Calculated properties

According to r²SCAN, the (001) surface of MgNi2O4 (I41/a) (ending in 2 O over 2 Ni and, on the other side, ending in Mg over 2 O) has a mean surface energy γ of 1.21 J/m2 and a mean direction-averaged surface stress (tensile positive) of 2.6 N/m.

According to r2SCAN+rVV10, the (210) surface plane of Ca6ZrSe8 (Fm-3m, No. 225) (outermost layer Se, subsurface Ca4Se2 and, on the other side, outermost layer Se, subsurface Ca2ZrSe2) has a mean surface energy γ of 0.79 J/m2, an occupied surface-state energy referenced to the valence band top of 0.55 eV and a mean direction-averaged surface stress (tensile positive) of 0.3 N/m.

At the r²SCAN level, the (001) surface plane of V6MoMn (P4/mmm, No. 123) (outermost layer VMn, subsurface 2 V and, on the other side, outermost layer 2 V, subsurface VMo) shows a mean surface energy γ of 2.47 J/m2 and a mean direction-averaged surface stress (tensile positive) of 0.0 N/m.

At the r²SCAN level, the (001) surface plane of IrGa3 (P42/mnm, No. 136) (outermost layer Ga, subsurface half a layer of Ga and IrGa and, on the other side, outermost layer half a layer of Ga, subsurface IrGa) shows a mean surface energy γ of 0.91 J/m2 and a mean direction-averaged surface stress (tensile positive) of 1.4 N/m.

At the r2SCAN+rVV10 level, the (100) surface plane of Ge2SbS3 (P21/m, No. 11) (outermost layer S, subsurface Sb and, on the other side, outermost layer S, subsurface Ge) shows a mean surface energy γ of 0.25 J/m2 and a mean direction-averaged surface stress (tensile positive) of 0.2 N/m.

According to r²SCAN, the (101) surface of Mo3P (I-42m) (ending in 2 P over Mo and, on the other side, ending in Mo over Mo and Mo) has a mean surface energy γ of 2.55 J/m2 and a mean direction-averaged surface stress (tensile positive) of 2.5 N/m.

According to r²SCAN, the (100) surface plane of WN (Cm, No. 8) (outermost layer N, subsurface W) has a mean surface energy γ of 2.57 J/m2 and a mean direction-averaged surface stress (tensile positive) of 2.3 N/m.

At the r²SCAN level, the (001) surface plane of MgMnV(PO4)2F2 (P-1, No. 2) (outermost layer half a layer of MgMn, subsurface O) shows a mean surface energy γ of 1.11 J/m2 and a mean direction-averaged surface stress (tensile positive) of -0.5 N/m.

According to r2SCAN+rVV10, the (101) surface of In2GeSe (I-42d) (ending in half a plane of In over Ge and, on the other side, ending in half a plane of In over Se) has a mean surface energy γ of 0.70 J/m2 and a mean direction-averaged surface stress (tensile positive) of 0.9 N/m.

According to r²SCAN, the (101) surface plane of YAg2 (I4/mmm, No. 139) (outermost layer half a layer of Ag, subsurface Y and, on the other side, outermost layer half a layer of Ag, subsurface Ag) has a mean surface energy γ of 1.37 J/m2 and a mean direction-averaged surface stress (tensile positive) of 0.8 N/m.

At the r²SCAN level, the (001) surface plane of orthorhombic MnAl6 (outermost layer half a layer of Al, subsurface 2 Al and, on the other side, outermost layer half a layer of Al, subsurface MnAl2) shows a mean surface energy γ of 1.36 J/m2 and a mean direction-averaged surface stress (tensile positive) of 0.8 N/m.

At the r²SCAN level, the (110) surface plane of Nb5Ga (Cmmm, No. 65) (outermost layer Ga, subsurface Nb and, on the other side, outermost layer Nb, subsurface Nb and Nb) shows a mean surface energy γ of 2.33 J/m2 and a mean direction-averaged surface stress (tensile positive) of 2.6 N/m.

At the r²SCAN level, the (100) surface of Ru2Si3 (Pbcn) (ending in Si over Si and Ru and, on the other side, ending in Si over 2 Ru) shows a mean surface energy γ of 2.40 J/m2 and a mean direction-averaged surface stress (tensile positive) of 2.4 N/m.

At the r²SCAN level, the (110) surface plane of Ni5Pt3 (Cmmm, No. 65) (outermost layer 2 Ni, subsurface NiPt and, on the other side, outermost layer NiPt, subsurface NiPt and NiPt) shows a mean surface energy γ of 2.18 J/m2 and a mean direction-averaged surface stress (tensile positive) of 1.4 N/m.

At the r²SCAN level, the (11-20) surface plane of ScRuGe (P-62m, No. 189) (outermost layer 2 Sc, subsurface Ru and, on the other side, outermost layer Sc, subsurface 3 Ge) shows a mean surface energy γ of 2.28 J/m2 and a mean direction-averaged surface stress (tensile positive) of 2.4 N/m.

At the r²SCAN level, the (0001) surface plane of Co3GaGe2 (P6/mmm, No. 191) (outermost layer 2 Ge, subsurface Co3Ga and, on the other side, outermost layer Co3Ga, subsurface 2 Ge) shows a mean surface energy γ of 1.41 J/m2 and a mean direction-averaged surface stress (tensile positive) of 2.8 N/m.

At the r²SCAN level, the (10-11) surface plane of Y2Mg17 (R-3m, No. 166) (outermost layer Mg, subsurface 2 Mg, Y, 2 Mg, Mg and Mg and, on the other side, outermost layer 2 Mg, subsurface Y, 2 Mg, Mg and Mg) shows a mean surface energy γ of 0.82 J/m2 and a mean direction-averaged surface stress (tensile positive) of 0.5 N/m.

According to r²SCAN, the (0001) surface plane of GdNiP (P63/mmc, No. 194) (outermost layer Gd, subsurface NiP and, on the other side, outermost layer NiP, subsurface Gd) has a mean surface energy γ of 1.81 J/m2 and a mean direction-averaged surface stress (tensile positive) of 1.4 N/m.

At the r²SCAN level, the (001) surface plane of SrRh2B2N (I4/mmm, No. 139) (outermost layer B, subsurface 2 Rh and, on the other side, outermost layer SrN, subsurface B) shows a mean surface energy γ of 1.46 J/m2 and a mean direction-averaged surface stress (tensile positive) of 1.1 N/m.

At the r2SCAN+rVV10 level, the (20-1) surface plane of Ag2In2SeS3 (C2, No. 5) (outermost layer Ag, subsurface S and, on the other side, outermost layer S, subsurface In) shows a mean surface energy γ of 0.53 J/m2 and a mean direction-averaged surface stress (tensile positive) of 0.0 N/m.

At the r²SCAN level, the (11-20) surface of rhombohedral Ni3Se2 (R32) (ending in 2 Se over 2 Ni and, on the other side, ending in Ni over 2 Ni) shows a mean surface energy γ of 1.08 J/m2 and a mean direction-averaged surface stress (tensile positive) of 0.3 N/m.

At the r²SCAN level, the (10-11) surface plane of GaAl2C (P63/mmc, No. 194) (outermost layer Ga, subsurface Al and C and, on the other side, outermost layer Al, subsurface C) shows a mean surface energy γ of 1.22 J/m2 and a mean direction-averaged surface stress (tensile positive) of 1.0 N/m.

According to r²SCAN, the (001) surface plane of Ca2Pd2Al (C2/c, No. 15) (outermost layer Al, subsurface Ca and, on the other side, outermost layer Ca, subsurface 2 Pd) has a mean surface energy γ of 1.17 J/m2 and a mean direction-averaged surface stress (tensile positive) of 1.1 N/m.

According to r²SCAN, the (100) surface plane of K2Na(NH2)3 (P42/m, No. 84) (outermost layer half a layer of K, subsurface 2 H) has a mean surface energy γ of 0.28 J/m2 and a mean direction-averaged surface stress (tensile positive) of 0.0 N/m.

At the r²SCAN level, the (111) surface plane of Ba2CaRuO6 (Fm-3m, No. 225) (outermost layer Ba, subsurface 3 O and, on the other side, outermost layer Ca, subsurface Ba) shows a mean surface energy γ of 1.16 J/m2 and a mean direction-averaged surface stress (tensile positive) of 1.0 N/m.

At the r²SCAN level, the (111) surface plane of Ru2CrSn (Fm-3m, No. 225) (outermost layer half a layer of Ru, subsurface Cr and, on the other side, outermost layer half a layer of Ru, subsurface Sn) shows a mean surface energy γ of 2.57 J/m2 and a mean direction-averaged surface stress (tensile positive) of 1.2 N/m.

At the r²SCAN level, the (10-10) surface plane of CrRhAs (P-62m, No. 189) (outermost layer Cr, subsurface As) shows a mean surface energy γ of 1.53 J/m2 and a mean direction-averaged surface stress (tensile positive) of 1.6 N/m.

According to r²SCAN, the (011) surface of La6Sn2Si (Amm2) (ending in La over La and Si and, on the other side, ending in La over Sn) has a mean surface energy γ of 0.89 J/m2 and a mean direction-averaged surface stress (tensile positive) of 0.4 N/m.

At the r²SCAN level, the (001) surface plane of Ca2Cu5Al5 (Pmmm, No. 47) (outermost layer CaCu, subsurface Cu and, on the other side, outermost layer Cu, subsurface 2 Al) shows a mean surface energy γ of 1.28 J/m2 and a mean direction-averaged surface stress (tensile positive) of 0.8 N/m.

According to r2SCAN+rVV10, the (111) surface plane of Cu2CdGeTe2Se2 (Fmm2, No. 42) (outermost layer half a layer of Cd, subsurface Se and, on the other side, outermost layer half a layer of Cd, subsurface Te) has a mean surface energy γ of 0.55 J/m2 and a mean direction-averaged surface stress (tensile positive) of 0.2 N/m.

At the r²SCAN level, the (110) surface plane of Sc2Cr4Si5 (Ibam, No. 72) (outermost layer Cr, subsurface Sc and, on the other side, outermost layer Sc, subsurface 4 Si) shows a mean surface energy γ of 1.92 J/m2 and a mean direction-averaged surface stress (tensile positive) of 0.2 N/m.

According to r²SCAN, the (10-11) surface of Ti5Ga2C3 (R-3m) (ending in Ti over C, Ga, Ti and Ti and, on the other side, ending in Ga over Ti, Ti, C, C and Ti) has a mean surface energy γ of 2.29 J/m2 and a mean direction-averaged surface stress (tensile positive) of 1.7 N/m.